Simulation summary

Compound & Space group & System & Method & Result \\
\hline
Al$_3$InSb$_4$ & Pmm2, #25 & on the lattice of GaAl3Sb4 & DFT-LDA & calculated bandgap energy 0.00 eV \\
VTi$_4$N$_5$ & R-3m, #166 & - & TPSS & electronic density of states near the Fermi level (within about 0.2 eV) 0.444 states/eV per atom \\
Ge5SiN8 & Pm & at 10 GPa & PET-OMat-S (machine-learned potential) & V/N 11.7 Å^3/atom \\
In$_3$PAs$_2$ & P3m1, #156 & - & DFT (PBEsol) & bulk modulus 59 GPa \\